DFT results

We ran r²SCAN on ordered InGa<sub>0.5</sub>Al<sub>0.5</sub>Sb<sub>0.5</sub>As<sub>2.5</sub> (space group Cm) (remark: without LO-TO splitting) and found that its top zone-centre optical mode is 349 cm⁻¹. We ran GGA-PBEsol on YPbO<sub>2</sub>Cl (space group I4mm) (remark: without LO-TO splitting) and found that its top zone-centre optical mode is 490 cm⁻¹. When Sr<sub>3</sub>Ga<sub>2</sub>SnSi (space group Imm2) is calculated with PET-OMAD-S (machine-learned potential), the V/N is 28.0 Å3/atom. We ran GGA-PBEsol on MgPtPdGe (space group Pmmm) and found that its V/N is 15.0 Å3/atom.